RuFe3Ga4 (P4/mmm)
functional: r2SCAN meta-GGA
remark: doubtful: it relaxed to a cell whose proportions differ from the given one's by over 8%
E_f: -0.06 eV atom⁻¹

CoAu2Cu3Sn6 (P3m1)
functional: r2SCAN meta-GGA
E_f: -0.03 eV atom⁻¹

PtNi7Ge4 (P-3m1)
functional: r²SCAN+rVV10
E_f: -0.26 eV atom⁻¹

Mg5Pd4Pt (P4/mmm)
functional: GGA-PBEsol
E_f: -0.73 eV atom⁻¹

Hf3Zr3FeSb2 (P-62m)
functional: DFT-LDA
remark: doubtful: it includes the strain energy of another functional's geometry
E_f: -0.58 eV atom⁻¹

PdCuIn (P-6m2)
functional: GGA-PBEsol
E_f: -0.24 eV atom⁻¹

Ge2Mg3ZnO6 (P4mm)
functional: r²SCAN+rVV10
E_f: -1.80 eV atom⁻¹

In5GaN4Sb2 (Pmm2)
functional: PET-MAD-S 1.6 (machine-learned potential)
E_f: -0.06 eV atom⁻¹

Ti6IrNi (Pm-3)
functional: SevenNet-l3i5 (machine-learned potential)
E_f: -0.41 eV atom⁻¹

Mg7CuO8 (R-3m)
functional: GGA-PBEsol
E_f: -2.51 eV atom⁻¹

Be2Zn3SSe4 (I-4m2)
functional: optPBE-vdW
E_f: -0.80 eV atom⁻¹

Ru2PdNiSiGe3 (P1), P1 order with 17% unlike pairs
functional: r2SCAN meta-GGA
E_f: -0.36 eV atom⁻¹

Y2Au4In3 (P-3m1)
functional: r2SCAN meta-GGA
remark: doubtful: it includes the strain energy of another functional's geometry
E_f: -0.66 eV atom⁻¹

VNi3Se4 (Ima2)
functional: r2SCAN meta-GGA
remark: doubtful
E_f: -0.43 eV atom⁻¹

Sr2RuRhO6 (R-3)
functional: mBEEF
remark: doubtful: it includes the strain energy of another functional's geometry
E_f: -2.00 eV atom⁻¹

TiPdPt6 (C2/m)
functional: MS-B86bl
remark: doubtful: it includes the strain energy of another functional's geometry
E_f: -0.49 eV atom⁻¹

Ir6InAl (P4/mmm)
functional: GGA-PBEsol
E_f: -0.08 eV atom⁻¹

BaAg2SiSe2Te2 (Fmm2)
functional: PET-OMAD-S (machine-learned potential)
E_f: -0.60 eV atom⁻¹

LuTaN2 (P63/mmc)
functional: SCAN+rVV10
E_f: -1.77 eV atom⁻¹

Pb3SnHgTe5 (R3m)
functional: r2SCAN meta-GGA
E_f: -0.35 eV atom⁻¹

ordered GaSb0.5As0.5 (Imm2)
functional: GGA-PBEsol
remark: doubtful: a label or description may not fit the structure that was computed
E_f: -0.11 eV atom⁻¹

TaWIrNi5 (Amm2)
functional: DFT-LDA
remark: doubtful: it includes the strain energy of another functional's geometry
E_f: -0.29 eV atom⁻¹

Ti2Te (Cmcm)
functional: BEEF-vdW
remark: doubtful: it includes the strain energy of another functional's geometry
E_f: -0.34 eV atom⁻¹

Ca4AgTiN2 (Amm2)
functional: GGA-PBEsol
E_f: -0.39 eV atom⁻¹

Sn3Zr2SSe9 (P3m1)
functional: rev-vdW-DF2
E_f: -0.76 eV atom⁻¹

BiGaO2S (P4mm)
functional: PBEsol+D3(BJ)
E_f: -1.35 eV atom⁻¹

Au2ZnGeSe4 (Pmn2_1)
functional: GGA-PBEsol
E_f: -0.18 eV atom⁻¹

FePb2SeTe2 (C2/m)
functional: GGA-PBEsol
E_f: -0.11 eV atom⁻¹

TaCoNi2Al4 (P4/mmm)
functional: MACE-MPA-0 (machine-learned potential)
E_f: -0.41 eV atom⁻¹

Cs2SnF6 (Fm-3m)
functional: DFT-LDA
E_f: -2.96 eV atom⁻¹

Ta6TiV3Ag2 (I4mm)
functional: MACE-MPA-0 (machine-learned potential)
remark: doubtful: it relaxed to a cell whose proportions differ from the given one's by over 8%
E_f: 0.17 eV atom⁻¹

PbSiCSn (Pmm2)
functional: r2SCAN meta-GGA
E_f: 0.66 eV atom⁻¹